DFT results

| compound | system | method | remark | result |
|---|---|---|---|---|
| bare Cu(111) substrate | ordered monolayer of the alkyne C8H6 (R-C≡CH → RCC* + ½ H2, R = phenyl), 3.64 molecules per nm², 1 per cell | BEEF-vdW on rev-vdW-DF2 geometries | not checked against measurements | SAM formation energy per molecule vs the unfunctionalized surface and gas-phase precursor (negative if exothermic) -0.63 eV; WF of the uncoated surface 4.98 eV |
| bare Ru(0001) substrate | ordered monolayer of the thiol C11H24OS (R-SH → RS* + ½ H2, R = 11-hydroxyundecyl), 5.29 molecules per nm², 1 per cell | rev-vdW-DF2 | not checked against measurements | SAM formation energy per molecule vs the unfunctionalized surface and gas-phase precursor (negative if exothermic) -3.04 eV; SAM formation energy per area vs the unfunctionalized surface and gas-phase precursor (favorable when negative) -16.1 eV/nm²; WF of the uncoated surface 5.35 eV |
| adsorbate-free monoclinic HfO₂(1̄11) surface | ordered monolayer of the sulfonic acid C6H6O3S (R-SO3H → RSO3* + H*, R = phenyl, H* on a surface anion), 2.29 molecules per nm², 1 per cell | rev-vdW-DF2 | not checked against measurements | SAM formation energy per molecule vs the unfunctionalized surface and gas-phase precursor (negative if exothermic) -3.48 eV; SAM formation energy per area vs the unfunctionalized surface and gas-phase precursor (favorable when negative) -8.0 eV/nm² |
| bare (0001)-oriented α-Al₂O₃ substrate | ordered monolayer of the thiol C11H24S (R-SH → RS* + H*, R = undecyl, H* on a surface anion), 3.41 molecules per nm², 2 per cell | rev-vdW-DF2 | not checked against measurements | SAM formation energy per molecule vs the unfunctionalized surface and gas-phase precursor (negative if exothermic) -2.23 eV; SAM formation energy per area vs the unfunctionalized surface and gas-phase precursor (favorable when negative) -7.6 eV/nm² |
| clean TiN(100) surface | ordered monolayer of the thiol C12H10S (R-SH → RS* + ½ H2, R = biphenyl-4-yl), 3.74 molecules per nm², 1 per cell | rev-vdW-DF2 | not checked against measurements | SAM formation energy per molecule vs the unfunctionalized surface and gas-phase precursor (negative if exothermic) -1.88 eV; SAM formation energy per area vs the unfunctionalized surface and gas-phase precursor (favorable when negative) -7.0 eV/nm²; WF of the uncoated surface 3.20 eV |